Computed values

With PBE0@PBE, we obtain for a freestanding sheet of GeI₂ (R3̄m) (3L) an electron affinity of 3.12 eV. With PBE, we obtain for Ga₂CO (P3m1) a volume of 12.8 Å³/atom. Calculations on a thin film exposing the (010) face of YScInN₃ (roughly 7 angstroms thick, using the ordered phase's crystallographic axes, outermost yttrium atoms replaced by lanthanum) with PBEsol yield an electron affinity of 2.29 eV. With r2SCAN+D3(BJ), we obtain for a freestanding sheet of BiSbS₃ (R3m) (2L) (remark: doubtful) an ionization energy of 5.91 eV. Calculations on ZrTiCoSi₂(100) (I4̄m2) (7.6 Å thick) with PBE yield a mean distance to the nearest neighbour of 2.467 Å, a distance between the film's outermost nuclei of 6.323 Å and a shortest distance between two atoms of 2.337 Å. With r2SCAN, we obtain for the neutral magnesium vacancy in ordered Mg₀.₅Zn₀.₅O (Cmmm) (32-atom simulation cell) a net spin moment of the cell of 2 μB and a largest spin moment on one atom of 0.370 μB. Calculations on a neutral Hf vacancy (next to 4 C and 2 N) in Hf3CN2 (I4/mmm) (30-atom cell) with PBE yield a mean outward shift of the defect site's first shell of neighbours of 0.070 Å and a largest shift of a host atom of 0.108 Å. With PBEsol, we obtain for a germanium dopant on an antimony site in Bi₃Sb (R3m) (25% Ge doping, +1.5% biaxial strain in the (0001) plane) a lattice constant a of 4.546 Å, a lattice constant c of 22.36 Å, a mean distance from the doped site to its 6 nearest neighbours of 3.108 Å and a change in volume per atom of -1.110 %.